Calculated properties

Compound, Symmetry, System, Functional, Remark, Result, lab value
Ag2Cd, Immm, "(100) surface, 9.1 Å film", vdW-DF-cx, -, D(E) averaged from about 0.2 eV below to about 0.2 eV above EF 0.352 states/eV per atom, -
alpha-quartz SiO2, P3121, "(0001) surface plane, 9.1 Å film", HSE06+D3(BJ), -, IP 9.59 eV, SiO2 (amorphous): ionisation energy = 9.4 eV
tetragonal ZrO2, -, "neutral Zr self-interstitial, 24-atom cell", GGA-PBEsol, -, computed widest gap in the density of states around EF 1.967 eV; computed energy gap between occupied and unoccupied states 1.155 eV, "undoped ZrO2 (tetragonal, P42/nmc): band gap = 5.8 eV"
TiVO4, I-4m2, "(100) surface plane, 7.5 Å film", GGA-PBEsol, -, surface energy γ 0.57 J/m2, -
NaLiNb2O6, R3, "Zn dopant on a Li site, 1 in 4", GGA-PBEsol, doubtful, substitutional energy 2.70 eV, -
Ag2CuAl, I-4m2, "(100) surface plane, 5.7 Å film", GGA-PBE, -, work function 4.36 eV, -
Bi2InSbS2Te4, -, "Pb substituting for Bi (site 2 of 2) in a sheet, 1 in 4", GGA-PBEsol, "doubtful: the moment doesn't fit the electron count, so bands are partly filled on this k-mesh", total spin magnetic moment of the cell 0.753 μ_B; maximum local spin moment 0.063 μ_B, -
NbMoAl10, P312, "neutral Al vacancy (site 3 of 5), 36-atom cell", r²SCAN, -, average nearest-neighbor outward relaxation at the defect site -0.017 Å; greatest distance moved by any host atom 0.148 Å, -